Calculated properties

| Formula | Space group | System | Theory | Remark | Result |
|---|---|---|---|---|---|
| wurtzite AlN with Mg on 8.33% of the cation sites and Hf on 8.33% of the cation sites | - | (0001) film at +1% biaxial strain, one quasi-random Al40Mg4Hf4N48 cell, lowest unconstrained path found for polarization reversal in 48 formula units | LDA | not checked against measurements | energy barrier for polarization reversal 76.1 meV per formula unit |
| AlSb (F-43m) with S on 1.56% of the Sb sites (2.7×10²⁰ cm⁻³) | - | periodic array of neutral dopants, at the undoped r2SCAN+rVV10 lattice, no spin-orbit coupling | r2SCAN | not checked against measurements; its carriers are neither clearly free nor bound; the conduction band edge is ill-defined | doping-induced shift of the lowest level of the split conduction band edge -0.143 eV; spectral weight (split conduction band edge, lowest level) 29 %; energy of the second-lowest split conduction-band-edge level in the doped crystal relative to the undoped edge 0.036 eV; unfolded spectral weight of the second-lowest component of the split conduction band minimum 68 % |
| Ta$_{5}$N$_{6}$ | P6$_{3}$/mcm | indium substituting for nitrogen | PBEsol on r2SCAN geometries | not checked against measurements | solution energy of In relative to bulk In and N$_{2}$ 6.01 eV |
| cubic scandium oxide | - | defect pair of fluorine substituting for oxygen and aluminum substituting for scandium, charge -1, C1 symmetry | r2SCAN | - | average Al–O bond length (2 bonds of the defect Al, 80-site supercell, single k-point) 1.904 angstrom; F–Al bond length at the defect (80-site supercell, single k-point) 1.950 angstrom; net spin magnetic moment 0 μB |
| amorphous indium gallium oxide with an atomic In:Ga ratio of 2:1 | - | O atom (bonded to 2 In and 1 Ga at 1.86 to 2.17 Å), defect-free, quenched sample 6 | LAK on r2SCAN geometries | such values missed their lab check; a learned potential made the glass | ¹⁷O quadrupole coupling constant (C_Q) 4.33 MHz |
| β-gallium oxide | C2/m | defect pair of germanium substituting for gallium and carbon substituting for oxygen, in its lowest form at each charge | r2SCAN | not checked against measurements | (+1/0) CTL above the VBM 1.98 eV; linear pressure coefficient of ε(+1/0) − E$_{VBM}$ -3 meV/GPa; d[E$_{C}$ − ε(+1/0)]/dP 48 meV/GPa |
| amorphous phase of In-Ga-Zn-O with 1:4:1 cation stoichiometry | - | O atom (bonded to 2 In, 1 Ga and 1 Zn; 2.32 Å from the defect) at interstitial H (charge -1; as a hydroxyl; nearest metals In at 2.4 Å, Ga at 2.5 Å, Ga at 2.7 Å, In at 2.8 Å and In at 2.8 Å) | LAK on r2SCAN geometries | such values missed their lab check; a learned potential made the glass; metals trap two of the electrons, and in HSE06 such forms are almost never as stable as charge +1; includes a lasting rearrangement of the glass | ¹⁷O quadrupole coupling constant (C_Q) 3.35 MHz |
| interstitial hydrogen in amorphous indium silicon oxide (In:Si = 14:1) | - | 152-atom sample no. 6, Fermi level at the conduction band minimum, against ½H2 | HISS | a learned potential made the glass; the activation energy is too high, to judge by measurements on In-Ga-Zn oxides | formation energy of the most stable site plus percolation barrier for migration, charge +1 0.15 eV |
| bare (101) surface of anatase TiO$_{2}$ | - | reaction ZrCl4 → ZrCl3* + Cl* (dissociative adsorption), 1.16 nm² cell | HSE06-D3(BJ)//r2SCAN+rVV10 | - | theoretical thin-slab band gap including surface states before the reaction 4.04 eV; E$_{HOMO}$ (slab, vs. vacuum, before reaction) -8.58 eV; vacuum-aligned lowest empty level of the slab before the surface reaction -4.54 eV; theoretical thin-slab E$_{g}$ at the TS including surface states 3.58 eV; theoretical thin-slab band gap including surface states with the products adsorbed 3.52 eV |
| nickel monosilicide | Pnma | gallium atoms randomly occupying silicon lattice sites, 3.1 per 100 lattice sites, or 6% of the Si sites | PBEsol | - | ρ$_{calc}$ 6.25 g cm⁻³; ΔV/V$_{0}$ vs. the defect-free crystal with equal site count (uncertainty ≥ 0.5 percentage points) 0.3 % |
| the reaction SiH4* + Cl* → SiH3* + HCl* on Ir(111) precovered with 7.8 Cl per nm² | - | 1.03 nm² cell | RPBE//rev-vdW-DF2 | a pose with a barely broken bond is lower; an adsorbed state may be short-lived; only a state on top of the layer, and a chemisorbed one may have been missed; it may split as it lands; the search may have missed a lower arrangement of the layer; only an estimate, as no saddle converged | E$_{act}$ vs. separately adsorbed reactants 0.16 eV |
| sinoite (disilicon dinitride oxide) | - | defect pair of an oxygen antisite on the nitrogen site and fluorine substituting for oxygen, charge +1, spin 1/2, about C1 symmetry, nucleus: O with 2 Si at 1.60 to 1.63 Å, 3.78 Å from the atom with the most spin | HSE06 | this charge is never the stable one | isotropic part of the ¹⁷O hyperfine tensor -5.46 MHz; electron–nuclear dipolar coupling constant T for ¹⁷O (A∥ = A$_{iso}$ + 2T) -0.51 MHz; ¹⁷O quadrupole coupling constant -5.19 MHz; η$_{EFG}$ 0.09; Voronoi spin population of the atom 0.003 electrons; N$_{s}$↑ − N$_{s}$↓ in the atom's PAW sphere 0.001 electrons |
| vanadium aluminum carbide | P6$_{3}$/mmc | manganese substituting for aluminum | optB86b-vdW on r2SCAN geometries | not checked against measurements | defect formation energy of dissolved Mn, chemical potentials fixed by bulk Mn and bulk Al 1.15 eV |
| MoCl$_{5}$ on B/Mo(321) at an B precoverage of 16.2 atoms/nm² | - | 1.11 nm² cell | r2SCAN+rVV10//rev-vdW-DF2 | the same calculation in rev-vdW-DF2 missed its lab check on clean surfaces; it may split as it lands; the search may have missed a lower arrangement of the layer | adsorption energy E$_{ads}$ (negative = bound) -4.28 eV |
| reaction SiF$_{4}$(g) + SiHCl$_{3}$(g) → SiCl$_{3}$SiF$_{3}$(g) + HF(g) | - | - | ωB97M-V//ωB97X-D3(BJ) | - | Eckart tunnelling correction κ for the highest-energy TS at 100 °C 2.5; Eckart tunnelling correction κ for the highest-energy TS at 200 °C 1.7; Eckart tunnelling correction κ for the highest-energy TS at 300 °C 1.4; Eckart tunnelling correction κ for the highest-energy TS at 400 °C 1.3 |
| Ru(0001)-(2×2) with 0.25 ML of O in hcp sites | - | C atom (bonded to 3 H and C; one of 2 alike) of intact adsorbed SiH3(NEt2), coverage 0.99 per nm² | r2SCAN on r2SCAN+rVV10 geometries | at best metastable, as a reacted form is lower | ground-state partial charge on C from Bader analysis 0.00 e; initial-state C 1s CLS range over like atoms (max − min) 0.07 eV |
| outward diffusive transport of boron at the aluminum termination of θ-CuAl$_{2}$(001) | - | 1.4 B atoms/nm², from its most stable site up to 2.15 Å deep to that on the surface | BEEF-vdW on rescaled rev-vdW-DF2 geometries | not checked against measurements; the highest saddle may be that of a move along the surface; not the effective barrier, as the route passes a lower minimum that would trap the atom | transition-state energy relative to the initial state, excluding zero-point energy 0.61 eV |
| amorphous HfO2 between W(110) electrodes with 6.2 more O per nm² | - | Hf atom (bonded to 7 O at 2.04 to 2.50 Å; bonded to the added O; 3.2 Å into the amorphous HfO2 from the electrode's outer plane) at interstitial O (1.4 Å outside the electrode's outer plane) in a stack | LAK ΔSCF on r2SCAN geometries | atoms' shifts narrowly missed their lab check; one small model of the interface; the stack has a lower, rebuilt form; a final state screened by an electron from the metal, up to 1 eV under the poorly screened one; the oxide's binding energies are probably too high | Hf 4f binding-energy shift from gaseous HfF$_{4}$ (Fermi-level reference for the solid, vacuum-level reference for the gas) -7.82 eV |
| HF$_{2}$⁻ attack on an AlF$_{2}$(H$_{2}$O)-NHAl(OH)$_{2}$(H$_{2}$O) cluster representing AlN with Al–N bond rupture in aqueous medium | - | 3 further explicit waters, etchant at 1 mol/L, a path on which the metal first binds the new group | ωB97M-V/SMD//B3LYP-D4 | this method missed its lab check; includes the metal's uptake of water; the metal may hold too few waters; forms with a further bridge, which can be much lower, were left out | relative free energy of the product complex (PC) at 25 °C, with the sum of the isolated reactants set to zero -102.2 kJ mol⁻¹ |
| added Be atom in a-Ni$_{50}$Zr$_{50}$ | - | relaxed from the largest voids, mean over sites | PBEsol on r2SCAN geometries | not checked against measurements; a learned potential made the glass; other atoms move most in some hops | insertion energy at the transition state of the easiest hop, with respect to bulk Be 0.55 eV |
| NH$_{2}$(ad) on a Rh(211) slab preloaded with 1.7 acac ligands per nm² | - | 1.78 nm² cell, acac: acetylacetonate | r2SCAN+rVV10//rev-vdW-DF2 | the same calculation in rev-vdW-DF2 missed its lab check on clean surfaces; the slab's lower magnetic state isn't used | ΔE$_{f}$ [NH$_{3}$(g)/H$_{2}$(g) reference] -1.01 eV |
| amorphous phase of In-Ga-Zn-O with 5:1:6 cation stoichiometry | - | O atom (neighbours Zn at 1.90 Å (which has 3 O), Zn at 1.95 Å (4 O), Zn at 1.98 Å (4 O), Zn at 2.09 Å (4 O); 2.61 Å from the defect) at an O vacancy (charge +2; the missing O was bonded to 2 In and 2 Zn; nearest metals Zn at 2.1 Å, In at 2.2 Å, In at 2.6 Å, Zn at 2.8 Å and Zn at 3.1 Å) | LAK on r2SCAN geometries | such values missed their lab check; a learned potential made the glass | ¹⁷O quadrupole coupling constant (C_Q) -2.02 MHz; quadrupolar asymmetry 0.10 |
| Pb-doped β-Ga$_{2}$O$_{3}$ (C2/m, 8.33% of Ga sites substituted, 3.2×10²¹ cm⁻³) | - | periodic array of neutral dopants, site beside 6 O, at the undoped r2SCAN lattice, site symmetry m, no spin-orbit coupling | HSE06 on r2SCAN geometries | not checked against measurements | total magnetic moment per dopant 1 μB; Pb magnetic moment 0.38 μB; contribution of Pb's neighbours to the magnetic moment 0.59 μB |
| Al(CH$_{3}$CH(CH$_{2}$)CH$_{3}$)2(EtCp)* → Al(CH$_{3}$CH(CH$_{2}$)CH$_{3}$)2* + EtCp* on the Al-terminated (10-11) surface of Ni$_{2}$Al$_{3}$ | - | - | r2SCAN+rVV10//rev-vdW-DF2 | the same calculation in rev-vdW-DF2 missed its lab check | transition-state level on the energy profile, with the gas-phase reactant as zero -2.02 eV |
| N_i point defect near the interface of a-Al$_{2}$O$_{3}$ on a-InGa$_{3}$Zn$_{2}$O$_{8}$ | - | 0.7 Å into the amorphous InGa3Zn2O8 from interface 2, bonded to 1 In + 2 O at charge +3, bonded to 1 Ga + 1 O + 2 Zn at charge -1 | HSE06 | one site in one model; one charge is only metastable; the glass itself may hold the carrier; this method missed its lab check | thermodynamic charge-state transition energy (0/-1) measured from the valence band top of amorphous InGa$_{3}$Zn$_{2}$O$_{8}$ 3.19 eV; conduction band minimum of amorphous InGa$_{3}$Zn$_{2}$O$_{8}$ minus the (0/-1) charge transition level -0.32 eV; thermodynamic charge-state transition energy (0/-1) measured from the valence band top of amorphous Al$_{2}$O$_{3}$ 2.81 eV; conduction band minimum of amorphous Al$_{2}$O$_{3}$ minus the (0/-1) charge transition level 2.63 eV |
| tantalum disilicide | P6$_{2}$22 | freestanding 1.13 nm (10-11) film, 29 atomic layers, both faces Si-terminated and cut 0.67 Å above the next Si layer, 300 K, current along [1-210], by projection on atomic spheres | r2SCAN | - | relative contribution of atomic layer 1 from the top (silicon) to the ballistic conductance 1.4 %; relative contribution of atomic layer 2 from the top (silicon) to the ballistic conductance 2.8 %; relative contribution of atomic layer 3 from the top (silicon) to the ballistic conductance 2.6 %; relative contribution of atomic layer 4 from the top (silicon) to the ballistic conductance 1.7 %; relative contribution of atomic layer 5 from the top (tantalum) to the ballistic conductance 8.6 %; relative contribution of atomic layer 6 from the top (tantalum) to the ballistic conductance 6.4 % |
| the aqueous equilibrium [TeCl(OH)3(H2O)2] ⇌ [TeOCl(OH)2(H2O)]⁻ + H2O + H⁺ | - | - | PBE0-D3(BJ)/SMD//B3LYP-D4 with 12 explicit outer waters | the same calculation in ωB97M-V/SMD missed its lab check; the method's mean absolute error on like measurements is 2.2 log units | −log K$_{a}$ at 25 °C 4.3 |
| antipolar Pbca Hf$_{0.5}$Zr$_{0.5}$O$_{2}$ (001) slab in vacuum (6 cation layers) | - | indexed on a 10.0 × 5.2 × 5.1 Å cell, Hf and Zr in alternate planes, bare, doped with 1 La for Hf and 1 interstitial H per 53 Å² cell, dopants in the middle layers | r2SCAN+rVV10 | not checked against measurements | mean change on doping in the bond vectors of cation layer 1, counted from the surface, mean of both faces 0.17 angstrom; mean change on doping in the bond vectors of cation layer 2, counted from the surface, mean of both faces 0.15 angstrom; mean change on doping in the bond vectors of cation layer 3, counted from the surface, mean of both faces 0.17 angstrom |
| Ti(0001) (clean surface) | - | F atom (bonded to 3 Ti of the surface; one of 2 alike) of reacted hexafluoroacetylacetone (enol) (split into C5HF4O2 (on Ti), 2 × F (on Ti) and H (on Ti)), coverage 0.84 per nm² | r2SCAN ΔSCF on r2SCAN+rVV10 geometries | not checked against measurements; other products may be lower | core-level F 1s binding-energy shift (relative to F bonded to C in gaseous Hhfac, a mean over 6 such atoms, after adding the adsorbate-free surface's work function) -4.07 eV; initial-state part of the F 1s shift (relative to F bonded to C in gaseous Hhfac, a mean over 6 such atoms, after adding the adsorbate-free surface's work function) -0.35 eV; final-state (screening) part of the F 1s shift (relative to F bonded to C in gaseous Hhfac, a mean over 6 such atoms, after adding the adsorbate-free surface's work function) -3.72 eV |
| silicon-I | - | defect pair of a substitutional germanium impurity and a substitutional gold impurity, charge 0, spin 3/2, about C3v symmetry, nucleus: Si with 4 Si at 2.36 Å, 5.94 Å from the atom with the most spin, mean of 6 alike | r2SCAN on HSE06 geometries | the ground state is unsure; the isotropic part lacks core polarization | isotropic hyperfine constant a(²⁹Si) -8.65 MHz; anisotropic part b of the silicon-29 hyperfine interaction (where A∥ = a + 2b) -1.56 MHz |
| Si$_{0.5}$Ge$_{0.5}$(100) bearing OH at the Si end and H at the Ge end of each dimer, zigzagging along the dimer row | - | band of the Hf-O stretch of O bonded to Hf and Si (mixed with the Si-O stretch of O bonded to Hf and Si; motion of the slab's own bonds; one mode per cell) at the reacting site after the step O-H* + HfCl4 → O-HfCl3* + HCl, 1.2 nm² cell | PBEsol | one random arrangement of the alloy; the product may have lower forms | harmonic frequency ω 444 cm⁻¹ |
| HfO$_{2}$ in the tetragonal P42/nmc phase with 6.25% yttrium and 6.25% vanadium substitution on the cation sublattice | - | stress-free, one quasi-random Hf28Y2V2O64 cell | r2SCAN+rVV10 | the tetragonal cell is distorted, and is tetragonal only on average | mean Y charge state from Bader partitioning, positive for electron loss 2.27 e; mean Hf charge state from Bader partitioning, positive for electron loss 2.74 e; mean V charge state from Bader partitioning, positive for electron loss 2.33 e; mean O charge state from Bader partitioning, positive for electron loss -1.34 e |